First-principles data

amorphous In-Ga mixed oxide with a molar In-to-Ga ratio of 3:1, O atom (bonded to 4 In; 2.79 Å from the defect) at an O vacancy holding one H (charge +1; as H on metal; the missing O was bonded to 3 In and 1 Ga; nearest metals In at 2.0 Å, In at 2.4 Å, Ga at 2.5 Å, In at 2.6 Å and In at 2.8 Å) by HSE06 on r2SCAN geometries (remark: such values missed their lab check; a learned potential made the glass; includes a lasting rearrangement of the glass) -> oxygen-17 quadrupolar coupling C_Q -2.72 MHz
vapor-phase GeH₂ insertion into a bond of SiF₄ producing GeH₂FSiF₃ by transition-state theory with Eckart tunneling on CCSD(T)//ωB97X-D3(BJ) (remark: the same calculation in ωB97M-V missed its lab check on rates; may be far slower at low pressure; its basis overbinds saddles with such heavy atoms, so the barrier is probably too low) -> log10 k at 100 °C (high-pressure limit, k in cm³ molecule⁻¹ s⁻¹) -21.3, log10 k at 200 °C (high-pressure limit, k in cm³ molecule⁻¹ s⁻¹) -19.5, log10 k at 300 °C (high-pressure limit, k in cm³ molecule⁻¹ s⁻¹) -18.3, log10 k at 400 °C (high-pressure limit, k in cm³ molecule⁻¹ s⁻¹) -17.4
CH₃N* → CH₂N* + H* on Co/Si-terminated CoSi₂(110) by harmonic transition-state theory on RPBE//rev-vdW-DF2 -> base-10 logarithm of the forward reaction rate constant in s⁻¹ at 200 °C -1.4, base-10 logarithm of the forward reaction rate constant in s⁻¹ at 300 °C 0.9, base-10 logarithm of the forward reaction rate constant in s⁻¹ at 400 °C 2.5, log10 kb (s⁻¹ per site, unit coverages) at 300 °C 7.3
cubic CuZn intermetallic (Pm-3m), shear plane (110), shear direction [1-11], remaining stresses zero by r2SCAN -> minimum eigenvalue of the acoustic tensor at 5.2% shear strain 4.2 GPa
bixbyite yttrium sesquioxide, pair made of silicon replacing yttrium and silicon replacing yttrium (SiY–SiY), charge +2, C1 symmetry, local vibrational mode: the 5th highest of 8 by r2SCAN -> mode kinetic energy fraction on one of the two defect Si atoms 0.33, fractional contribution to the mode's kinetic energy from the largest contributor of 4 oxygen atoms 1.69 Å from the defect's silicon 0.31, mode kinetic energy fraction on O at 1.69 Å from the defect Si atom (2nd highest value among 4 such neighbors) 0.09, modal KE fraction on the other defect Si 0.06, normalized kinetic energy distribution (KED) weight in the mode for a neighboring O atom 1.68 Å away from the defect's Si 0.04, kinetic energy distribution (KED) fraction for the 3rd most contributing of 4 O atoms located 1.69 Å from the defect Si 0.04
aqueous conversion of [Cu(C2H3O2)3(H2O)2]⁻ (square pyramidal, doublet, ligand bound by 3 carboxyl O) to [Cu(C2H3O2)3(H2O)]⁻ (square pyramidal, doublet, ligand bound by 4 carboxyl O), balanced by liquid water; ligand, in any protonation state: acetate by ωB97M-V/SMD//B3LYP-D4 with no outer waters (remark: not checked against measurements) -> standard Gibbs energy change at 25 °C -3.2 kJ/mol
(2×1) phase of H-capped Si(001), neutral Ga atom on Si's site, slab area 2.36 nm² per cell by r2SCAN+rVV10 -> mean length of the Ga atom's bonds to the host (in the top atomic layer) 2.48 Å, mean length of the Ga atom's bonds to the host (in the third atomic layer (between the dimer rows)) 2.42 Å, mean length of the Ga atom's bonds to the host (in the third atomic layer (under a dimer row)) 2.39 Å, mean length of the Ga atom's bonds to the host (in the fourth atomic layer (under a dimer row)) 2.37 Å, mean length of the Ga atom's bonds to the host (in the sixth atomic layer) 2.38 Å, mean length of the Ga atom's bonds to the host (in the top atomic layer, without that site's H) 2.38 Å
gaseous SiPh(OMe)3, name: trimethoxy(phenyl)silane by binary-encounter-Bethe (BEB) theory on G0W0 levels//ωB97X-D3(BJ) (remark: not checked against measurements) -> electron energy at the ionization cross section maximum 77 eV
a shorted capacitor of polar (Pca21) Hf0.5Zr0.5O2 (001) between CoSi2(110) electrodes, 8 cation planes thick, ordered alloy, fluorite-type CoSi2 strained to fit the film, abrupt single-domain model, polarization counted from cubic fluorite by RPBE on r2SCAN+rVV10 geometries (remark: the same calculation in r2SCAN+rVV10 missed its lab check; includes any change in the interface's bonding) -> change in electron Schottky barrier height on polarization reversal (P away from minus toward the electrode) -0.42 eV
(101) surface of α-cristobalite SiO₂ with a single-silanol density of 4.9 nm⁻², C atom (in C4H13N2OSi; bonded to 3 H and N; one of 4 alike) of the adsorbed product of the step O-SiH(NMe2)2* + H2O2 → O-Si(NMe2)2(OH)* + H2O (earlier: SiH(NMe2)3 binds at O-H and loses NMe2 as HNMe2), surface concentration Γ = 0.61 nm⁻² by HSE06 ΔSCF on r2SCAN+rVV10 geometries (remark: its lab check passed, but had no case like this; the product may have lower forms) -> BE(C 1s) relative to E_vac of the surface prior to adsorption (single-line experimental calibration) 291.37 eV
YSi (Cmcm), Y-Si divacancy by r2SCAN (remark: not checked against measurements; a lower path may exist; uses lower magnetic states in which it wasn't relaxed) -> activation volume of migration along the b axis -4.1 Å³, Vineyard attempt frequency along b 380 THz, unstable-mode frequency (magnitude) at the saddle point for diffusion along the b axis 3.6 THz
the reaction CH3CH(CH3)OH* → CH3CH(CH2)OH* + H* on Mo(110) precovered with 1.1 PhMe per nm², 1.75 nm² cell by optB88-vdW//rev-vdW-DF2 (remark: the same calculation in rev-vdW-DF2 missed its lab check on clean surfaces' barriers; the clean surface's cell may differ in width) -> coverage-induced shift of the transition-state energy from its clean-surface value, both relative to the gas phase 0.15 eV
reaction SiH₃N(CH₃)₂* → SiH₂N(CH₃)₂* + H* on Ni-terminated δ-Ni₂Si(100) (axes b < a < c) precovered with 13.4 Si per nm², cell cross-section 1.05 nm^2 by harmonic transition-state theory on optB88-vdW//rev-vdW-DF2 (remark: the same calculation in rev-vdW-DF2 missed its lab check on clean surfaces' barriers; the surface itself rearranges; may be too fast, as any rise to the separated fragments isn't counted) -> base-10 logarithm of the forward reaction rate constant in s⁻¹ at 200 °C 7.1, base-10 logarithm of the forward reaction rate constant in s⁻¹ at 300 °C 8.0, base-10 logarithm of the forward reaction rate constant in s⁻¹ at 400 °C 8.7, log10 of the reactive sticking probability at 300 °C -2.4
bixbyite diindium trioxide (Ia-3), pair made of nitrogen replacing oxygen and hydrogen in an interstitial position (N(O)–Hᵢ), total magnetization (μB): 0 for q = +2, 1 for q = +1, metastable minimum for q = +2 by HSE06 (remark: one charge is never the lowest (negative U)) -> transition level ε(+2/+1) measured from the VBM 1.17 eV, transition level ε(+2/+1) measured down from the CBM 1.43 eV
gallium mononitride, pair made of fluorine replacing nitrogen and manganese replacing gallium (FN–MnGa), charge +1, spin 5/2, about Cs symmetry, nucleus: Mn with 3 N at 2.02 to 2.03 Å and 1 F at 2.29 Å, part of the defect and with the most spin by HSE06 -> local spin population from Voronoi analysis 4.591 electrons, site-projected net spin of s character (PAW sphere) 0.041 electrons, Np↑ − Np↓ in the atom's PAW sphere 0.064 electrons, Nd↑ − Nd↓ in the atom's PAW sphere 4.318 electrons
reaction SiCl₄* → SiCl₃* + Cl* on Si-terminated NiSi₂(111) precovered with 3.5 CH₃ per nm², cell cross-section 1.15 nm^2 by r2SCAN+rVV10//rev-vdW-DF2 (remark: the same calculation in rev-vdW-DF2 missed its lab check on clean surfaces' barriers; the saddle is mainly another motion than the bond's breaking) -> transition-state energy relative to the adsorbed reactant 1.11 eV, reverse activation energy relative to the separately adsorbed products 1.97 eV, apparent activation energy relative to the gas-phase reactant 0.67 eV, coverage-induced shift of the transition-state energy from its clean-surface value, both relative to the gas phase 0.30 eV